Simulation summary

We ran harmonic transition-state theory on rev-vdW-DF2 on Rh(CH2CHCH2)3* → Rh(CH2CHCH2)2* + CH2CHCH2* on Rh(111) with 1.9 CH2CHCH2/nm² preadsorbed (slab area 1.57 × 10⁻¹⁴ cm² per cell) (remark: this method missed its lab check on clean surfaces' barriers; the barrier may be far too high, as the path may not begin at the reactant's lowest pose; DFT didn't follow the whole path; may be too fast, as any rise to the separated fragments isn't counted) and found that its decadic logarithm of the forward rate coefficient in s⁻¹ at 200 °C is 4.7, its decadic logarithm of the forward rate coefficient in s⁻¹ at 300 °C is 6.2 and its decadic logarithm of the forward rate coefficient in s⁻¹ at 400 °C is 7.2.